Computed values

1. Al (space group No. 229), P = 5 GPa: DFT-PBEsol electronic density of states near the Fermi level (within about 0.2 eV) 0.404 states/eV per atom, Fermi-surface average of v_F 16.03 10⁵ m/s
2. CoAgCu₂Al₆ (space group No. 156): r2SCAN+rVV10 electronic density of states near the Fermi level (within about 0.2 eV) 0.175 states/eV per atom
3. Cu3In2Sb (space group P4/mmm): AM05 electronic density of states near the Fermi level (within about 0.2 eV) 0.348 states/eV per atom
4. Fe₃Pt₅CoNi (space group No. 6): DFT-r2SCAN electronic density of states near the Fermi level (within about 0.2 eV) 0.596 states/eV per atom, spin polarization near E_F -46.02 %, maximum site-projected spin moment 3.291 μ_B
5. GaAs (space group No. 194), lattice fixed to that of AlAs: r2SCAN-L electronic density of states near the Fermi level (within about 0.2 eV) 0.387 states/eV per atom, Fermi-surface average of v_F 7.677 10⁵ m/s
6. Lu₃ScGe₄ (space group No. 8), under biaxial strain of +1% in the (010) plane: DFT-HSE06 (remark: doubtful: the average over energy may be far from the value at the Fermi level itself, and can even change the other way) electronic density of states near the Fermi level (within about 0.2 eV) 0.367 states/eV per atom
7. Y₅C (space group No. 166), +1.2% [11̄00] uniaxial strain: DFT-PBEsol electronic density of states near the Fermi level (within about 0.2 eV) 1.083 states/eV per atom, E(ε) − E(0) 0.966 meV atom⁻¹, tension-positive uniaxial stress 1.059 GPa
8. MnPdNiGa (space group I-4m2), +2% biaxial strain in the (001) plane: DFT (LDA) electronic density of states near the Fermi level (within about 0.2 eV) 0.504 states/eV per atom, Fermi-surface average of v_F 3.755 10⁵ m/s, spin polarization near E_F -15.98 %, maximum site-projected spin moment 3.237 μ_B, E(ε) − E(0) 5.248 meV atom⁻¹, mean in-plane stress σ_∥ (positive = tensile) 3.050 GPa
9. hcp Ni (space group P63/mmc), -1% biaxial strain in the (10-10) plane: LDA (VWN) electronic density of states near the Fermi level (within about 0.2 eV) 1.998 states/eV per atom, Fermi-surface average of v_F 1.949 10⁵ m/s, spin polarization near E_F -82.59 %, maximum site-projected spin moment 0.616 μ_B; vs expt.: unstrained Ni (fcc, Fm-3m): ordered moment = 0.6 μB (for Ni, 0 K, neutron diffraction)
10. Sr₂In (space group No. 189): r2SCAN+SOC (remark: doubtful) electronic density of states near the Fermi level (within about 0.2 eV) 0.776 states/eV per atom
11. Ta₂TiSi₂C₅ (space group No. 156): r2SCAN+rVV10 electronic density of states near the Fermi level (within about 0.2 eV) 0.291 states/eV per atom
12. CaPdP (space group No. 194): DFT-PBEsol electronic density of states near the Fermi level (within about 0.2 eV) 0.601 states/eV per atom, shear modulus (VRH average) 38.90 GPa, isotropic Young's modulus in the Voigt–Reuss–Hill (VRH) scheme 101.8 GPa, elastic tensor component C11 190.7 GPa, elastic tensor component C12 109.9 GPa, elastic tensor component C13 43.84 GPa
13. Zr4CrN5 (space group R-3m), +2.4% uniaxial strain along [0001]: TASK electronic density of states near the Fermi level (within about 0.2 eV) 0.305 states/eV per atom, spin polarization near E_F -3.53 %, maximum site-projected spin moment 2.819 μ_B
14. Zr₄VC₃N₂ (space group No. 166): SG4 electronic density of states near the Fermi level (within about 0.2 eV) 0.260 states/eV per atom
15. La₂Cu₂Au₃ (space group No. 12), P = 1 GPa: SG4 electronic density of states near the Fermi level (within about 0.2 eV) 0.605 states/eV per atom
16. Sr2AgBi (space group P4/mmm), started as P4/mmm (form 1): AM05 electronic density of states near the Fermi level (within about 0.2 eV) 0.502 states/eV per atom, Fermi-surface average of v_F 6.706 10⁵ m/s
17. Ta₅Al (space group No. 65), +0.75% [010] uniaxial strain: r2SCAN-L electronic density of states near the Fermi level (within about 0.2 eV) 0.991 states/eV per atom
18. BaAs₃ (space group No. 12), +2% axial strain along [001] at fixed cross-section: DFT-PBEsol electronic density of states near the Fermi level (within about 0.2 eV) 0.125 states/eV per atom, E(ε) − E(0) 2.085 meV atom⁻¹, tension-positive uniaxial stress 1.250 GPa
19. InAl₃N₂P₂ (space group No. 156): OFR2 electronic density of states near the Fermi level (within about 0.2 eV) 0.078 states/eV per atom
20. Y₂Ag₂Cd₃ (space group No. 12), lattice fixed to that of Y₂Ag₂Al₃: DFT (LDA) electronic density of states near the Fermi level (within about 0.2 eV) 0.707 states/eV per atom
21. NiCo (space group Pm-3m): SCAN+rVV10 electronic density of states near the Fermi level (within about 0.2 eV) 0.917 states/eV per atom, Fermi-surface average of v_F 3.724 10⁵ m/s, spin polarization near E_F -66.59 %, maximum site-projected spin moment 1.977 μ_B; vs expt.: NiCo (Fm-3m): ordered moment = 1.8 μB (for Co, neutron diffraction)
22. Mn₂CoS₂O₄ (space group No. 8), +1.6% [010] uniaxial strain: r2SCAN+rVV10 electronic density of states near the Fermi level (within about 0.2 eV) 0.266 states/eV per atom, spin polarization near E_F -28.25 %, maximum site-projected spin moment 2.767 μ_B, E(ε) − E(0) 1.765 meV atom⁻¹, tension-positive uniaxial stress 2.258 GPa
23. Y2SnC (space group P63/mmc): DFT-r2SCAN electronic density of states near the Fermi level (within about 0.2 eV) 0.302 states/eV per atom, shear modulus (VRH average) 54.82 GPa, isotropic Young's modulus in the Voigt–Reuss–Hill (VRH) scheme 135.0 GPa, elastic tensor component C11 154.8 GPa, elastic tensor component C12 51.93 GPa, elastic tensor component C13 42.04 GPa
24. UAg₂ (space group No. 63): PBEsol+SOC electronic density of states near the Fermi level (within about 0.2 eV) 2.306 states/eV per atom, maximum site-projected spin moment 2.348 μ_B, largest magnitude of the atomic orbital moment μ_L 2.849 μ_B